First-principles data

With DD-PBE0 on HSE06 geometries, we obtain for Ga on Hf's site next to interstitial H in HfZrO4 [Pc] (polar orthorhombic phase, Hf and Zr in alternate (001) planes, charge +1, spin 1/2, about C1 symmetry, nucleus: O with 1 Hf at 2.02 Å, 1 Zr at 2.14 Å and 1 O at 2.27 Å, with the most spin) (remark: a lower, rearranged state exists) an isotropic ¹⁷O HFCC of -40.1 MHz, an A_dip(¹⁷O) (A∥ = A_iso + 2A_dip) of -89.8 MHz, a ¹⁷O quadrupole coupling constant of -9.61 MHz and a Voronoi spin population of the atom of 0.567 electrons.